Computed values

| formula | space group | case | functional | remark | result |
|---|---|---|---|---|---|
| (100) MgLaIrGe2 surface | I-4m2, #119 | 8.3 Å slab | rev-vdW-DF2 | - | density of states within about 0.2 eV of the Fermi energy 0.632 states/eV per atom |
| (100) WAgCu surface | I4mm, #107 | 10.9 Å slab | GGA-PBEsol | - | density of states within about 0.2 eV of the Fermi energy 0.621 states/eV per atom |
| ScAuAg | - | (110) film, about 7 Å thick, with Cd for the outermost Ag | HSE06 | - | density of states within about 0.2 eV of the Fermi energy 0.397 states/eV per atom |
| (010) URuB4 surface | Cmmm, #65 | 9.3 Å slab | HSE06 | - | density of states within about 0.2 eV of the Fermi energy 0.329 states/eV per atom |
| (110) Hf5Pd3 surface | P4/mmm, #123 | 4.6 Å slab | HSE06 | - | density of states within about 0.2 eV of the Fermi energy 0.701 states/eV per atom |
| MoReS3Se | P2/m, #10 | ultrathin sheet, 4 ML | rVV10 | - | density of states within about 0.2 eV of the Fermi energy 0.519 states/eV per atom |
| TaPd | P4/mmm, #123 | - | r²SCAN+SOC | - | density of states within about 0.2 eV of the Fermi energy 0.744 states/eV per atom; average v_F 5.352 10⁵ m/s |
| TiAl2 | Pmmn | (100) surface, 4.6 Å film | LDA | - | density of states within about 0.2 eV of the Fermi energy 1.114 states/eV per atom |
| (10-10) WCo5 surface | P-62m, #189 | 11.3 Å slab | HSE06 | doubtful: the cells may be in different spin or electronic states, so their differences needn't come from the stated change | density of states within about 0.2 eV of the Fermi energy 0.327 states/eV per atom; degree of spin polarisation around E_F 24.07 %; largest local spin magnetic moment μ_spin 2.006 μ_B |
| Se | - | (001)-oriented slab, approx. thickness 11 Å, S instead of the outermost Se | rev-vdW-DF2 | - | density of states within about 0.2 eV of the Fermi energy 0.305 states/eV per atom |
| Mo5Ir4Rh | P4/mmm, #123 | - | GGA-PBEsol | - | density of states within about 0.2 eV of the Fermi energy 0.556 states/eV per atom; isotropic shear modulus μ (Hill approximation) 184.1 GPa; E_Hill 465.9 GPa; single-crystal elastic constant C11 660.0 GPa; single-crystal elastic constant C12 95.32 GPa; single-crystal elastic constant C13 229.7 GPa |
| TiCo | - | (001)-oriented slab, thickness t ≈ 8 Å | HSE12 | - | density of states within about 0.2 eV of the Fermi energy 0.294 states/eV per atom |